When the etch step (*O)3Si(OH) + H2O(g) → (*O)2Si(OH)2 + *OH (H2O breaking the Si-O back bond, with a neighbouring group of the surface as the proton's relay) on (10-10) face of α-quartz SiO2 carrying 7.6 vicinal silanol groups per nm² (1.31 nm² supercell) is calculated with r2SCAN+rVV10, the highest occupied level of the slab relative to the vacuum level before reaction is -8.50 eV, the slab conduction band minimum (CBM) including surface states, relative to vacuum, before reaction is -2.06 eV and the out-of-plane dipole change per cell with the reaction products still adsorbed (relative to the surface before reaction, positive outwards) is 0.37 e Å.